First-principles data

HSE12s predicts that Al2ZnAgY (space group No. 107) has a lowest optical phonon frequency at Γ (imaginary shown as negative) of 96.03 cm-1.
r²SCAN gives CoK2F2Br2 (space group No. 12) ((001) in-plane biaxial strain of +2%) a lowest optical phonon frequency at Γ (imaginary shown as negative) of 64.93 cm-1.
PET-OMAD-S (machine-learned potential) predicts that Al2SrP2 (space group No. 194) has a lowest optical phonon frequency at Γ (imaginary shown as negative) of 56.20 cm-1.
r²SCAN+D3(BJ) predicts that PtN2O2 (space group No. 166) has a lowest optical phonon frequency at Γ (imaginary shown as negative) of 54.97 cm-1.
HISS gives InCu4Lu (space group No. 216) a lowest optical phonon frequency at Γ (imaginary shown as negative) of 110.8 cm-1.
GGA-PBEsol predicts that Sc2InAl2N5 (space group R-3m) (at 4 GPa) has a lowest optical phonon frequency at Γ (imaginary shown as negative) of 103.1 cm-1, a directionally averaged lattice thermal conductivity κL at room temperature of 14.19 W/(m K), a lattice thermal conductivity perpendicular to the c axis at room temperature of 16.74 W/(m K), a κL along the c axis at room temperature of 9.077 W/(m K) and a mean κ_lat of the monoisotopic crystal at room temperature of 14.20 W/(m K).
r²SCAN predicts that ordered In0.5Ga0.5P0.75Sb0.25 (space group No. 160) has a lowest optical phonon frequency at Γ (imaginary shown as negative) of 43.73 cm-1, a directionally averaged lattice thermal conductivity κL at room temperature of 26.91 W/(m K), a lattice thermal conductivity perpendicular to the c axis at room temperature of 29.64 W/(m K) and a mean κ_lat of the monoisotopic crystal at room temperature of 27.45 W/(m K).
PET-OMat-S (machine-learned potential) gives BaSrGe (space group F-43m) a lowest optical phonon frequency at Γ (imaginary shown as negative) of 92.99 cm-1.
r²SCAN predicts that ScGa5InN7 (space group No. 160) has a lowest optical phonon frequency at Γ (imaginary shown as negative) of 46.68 cm-1.
rVV10 gives ZrIn2N2 (space group No. 166) a lowest optical phonon frequency at Γ (imaginary shown as negative) of 26.78 cm-1.
r²SCAN predicts that Co4NiNb (space group No. 216) has a lowest optical phonon frequency at Γ (imaginary shown as negative) of 98.07 cm-1.
r²SCAN gives PdSbAs (space group No. 31) (+1.6% biaxial strain parallel to (001), zero out-of-plane strain) a lowest optical phonon frequency at Γ (imaginary shown as negative) of 82.73 cm-1.
r²SCAN predicts that ZrSrO3 (space group No. 148) has a lowest optical phonon frequency at Γ (imaginary shown as negative) of 133.3 cm-1, a directionally averaged lattice thermal conductivity κL at room temperature of 7.283 W/(m K), a lattice thermal conductivity perpendicular to the c axis at room temperature of 7.783 W/(m K) and a mean κ_lat of the monoisotopic crystal at room temperature of 7.315 W/(m K). As measured, ZrSrO3 (Pnma) has a thermal conductivity of 0.0226 W/(cm K) (ceramic, 298.2 K, 88% dense).
GGA-PBEsol gives Cr2TaN (space group No. 65) a lowest optical phonon frequency at Γ (imaginary shown as negative) of 152.4 cm-1.
r²SCAN gives Zn3Rh2La (space group No. 191) (uniaxial [1-100] strain of -1%) a lowest optical phonon frequency at Γ (imaginary shown as negative) of 86.22 cm-1.
MACE-MPA-0 (machine-learned potential) gives Cu3As (space group No. 182) a lowest optical phonon frequency at Γ (imaginary shown as negative) of -52.85 cm-1.
r²SCAN gives AuCa2O2Br (space group No. 166) a lowest optical phonon frequency at Γ (imaginary shown as negative) of 71.82 cm-1, a mean electronic dielectric constant ε∞ of 4.033, a long-wavelength index of refraction (isotropic average) of 2.008 and a refractive index difference ne − no of -0.040.
SevenNet-l3i5 (machine-learned potential) predicts that TiRu4Pt (space group F-43m) (on the lattice of TiCo4Pt) has a lowest optical phonon frequency at Γ (imaginary shown as negative) of -72.20 cm-1.
r²SCAN+D3(BJ)-ATM gives MgRbP3O6 (space group No. 146) a lowest optical phonon frequency at Γ (imaginary shown as negative) of 78.76 cm-1, a mean electronic dielectric constant ε∞ of 2.855, a long-wavelength index of refraction (isotropic average) of 1.690 and a refractive index difference ne − no of 0.084.
HSE predicts that NaCl-type HfC ((111) in-plane biaxial strain of +1%) has a lowest optical phonon frequency at Γ (imaginary shown as negative) of 399.9 cm-1.
r²SCAN gives K3F2Br (space group No. 71) (uniaxial [100] strain of +1.5%) a lowest optical phonon frequency at Γ (imaginary shown as negative) of 50.30 cm-1, a mean electronic dielectric constant ε∞ of 2.141 and a long-wavelength index of refraction (isotropic average) of 1.463.
SevenNet-l3i5 (machine-learned potential) gives AlAuIrZr (space group No. 216) a lowest optical phonon frequency at Γ (imaginary shown as negative) of 21.32 cm-1.
GFN1-xTB (tight binding) predicts that ordered Si0.5Ge0.5 (space group No. 44) ((001) in-plane biaxial strain of -2.4%) has a lowest optical phonon frequency at Γ (imaginary shown as negative) of 76.84 cm-1.
GGA-PBEsol gives omega-Fe (space group P6/mmm) (remark: doubtful) a lowest optical phonon frequency at Γ (imaginary shown as negative) of 138.7 cm-1.
HSE predicts that Rh2CuPb (space group Fm-3m) has a lowest optical phonon frequency at Γ (imaginary shown as negative) of 160.4 cm-1.
r²SCAN predicts that HfCo2Si2 (space group No. 139) ((100) in-plane biaxial strain of +1.5%) has a lowest optical phonon frequency at Γ (imaginary shown as negative) of 136.8 cm-1.
HSE predicts that Nb4TiTaSi4 (space group No. 83) (+1% biaxial strain parallel to (001), zero out-of-plane strain) has a lowest optical phonon frequency at Γ (imaginary shown as negative) of 92.87 cm-1.
HSE gives TiRhCuSn (space group F-43m) a lowest optical phonon frequency at Γ (imaginary shown as negative) of 114.2 cm-1.
GGA-PBEsol predicts that GaIrTiBa (space group No. 216) has a lowest optical phonon frequency at Γ (imaginary shown as negative) of 89.48 cm-1.
GGA-PBEsol gives CsAlH4 (space group F-43m) a lowest optical phonon frequency at Γ (imaginary shown as negative) of 100.4 cm-1, a mean electronic dielectric constant ε∞ of 2.696, a long-wavelength index of refraction (isotropic average) of 1.642 and a refractive index difference ne − no of 0.000.
MACE-MPA-0 (machine-learned potential) predicts that ordered NaIn0.5Ga0.5S2 (space group No. 82) has a lowest optical phonon frequency at Γ (imaginary shown as negative) of 87.57 cm-1.
GGA-PBEsol predicts that ordered Cd0.125Zn0.875S0.75Se0.25 (space group No. 156) has a lowest optical phonon frequency at Γ (imaginary shown as negative) of 27.36 cm-1, a mean electronic dielectric constant ε∞ of 6.431, a directionally averaged lattice thermal conductivity κL at room temperature of 10.48 W/(m K), a lattice thermal conductivity perpendicular to the c axis at room temperature of 11.59 W/(m K), a κL along the c axis at room temperature of 8.271 W/(m K) and a mean κ_lat of the monoisotopic crystal at room temperature of 10.99 W/(m K).